Simulation summary

Task: estimate the r²SCAN result for a bismuth atom occupying an aluminum lattice site in 2H-AlN.
Answer: local moment on the Bi atom (charge -1, in its PAW sphere) 0.35 μB